DFT results

Calculations on an O atom (bonded to C and Si; one of 2 alike) of intact adsorbed Si(OEt)4 on hydroxylated monoclinic HfO2(-111), with 2.3 terminal OH and 2.3 bridging OH per nm² (coverage 0.76 per nm²) with PBEsol ΔSCF on r²SCAN+rVV10 geometries (remark: not checked against measurements) yield a core-level O 1s binding-energy shift (relative to O bonded to C and Si in gaseous Si(OEt)4) of -1.19 eV.